ScGaAl2N4 [P2/m]; PET-OMat-S (machine-learned potential); excess enthalpy over a mechanical mixture of R-3m ScAlN2 and R-3m GaAlN2: 12.71 meV per atom